Computed values

With r2SCAN, we obtain for W at the coincidence boundary between Ru (0001) and trigonal α-quartz SiO2 (0001) terminated by O (most stable site, one solute atom per 0.82 nm², matched at 13:4 surface cells, rotated by 13.9°, SiO2 strained by -0.9% and -0.9%) (remark: an idealized interface, with no sites tried inside the SiO2) a shortest W-O distance from the solute of 1.99 Å, a shortest W-Ru distance from the solute of 2.66 Å, a Bader charge of the W solute of 1.42 e and a Voronoi volume of the W solute of 12.9 Å³.